DFT results

r2SCAN gives Y7Co6Al5 (Pmn21) a bulk modulus of 72 GPa. r2SCAN predicts that La<sub>5</sub>Si<sub>4</sub> (No. 191) has a bulk modulus of 63 GPa.